Within r²SCAN, the (100) tetragonal Sb₃Sc₂Y surface (I4/mmm) (8.4-Å-thick slab) is found to have a surface energy of 1.05 J/m².
Cl(S) (site 3 of 7) in triclinic S₇TaTeW₃ (P1) (1-in-14 replacement) was studied in HSE06+D3(BJ), where its substitution energy equals -0.12 eV.